Computed values

compound; space group; functional; smallest first-neighbour distance of magnesium [Å]; longest Mg–X distance (X = first-shell neighbor) [Å]
Mg2Ta2O7; C2/m, No. 12; r2SCAN meta-GGA; 2.007; 2.280